First-principles data

compound; symmetry; system; method; remark; result
Ni1 Pd3 Si8; Cmmm; in the unit cell of Co3NiSi8; LDA; -; "mean NN distance 2.244 Å; average distance from the Pd site to its 8 nearest neighbors 2.319 Å"
Ag1 As1 S2; R-3m; -; PBE; doubtful: the gap is so narrow that the bands may be inverted; harmonic mean of the directional hole effective masses 0.264 m_0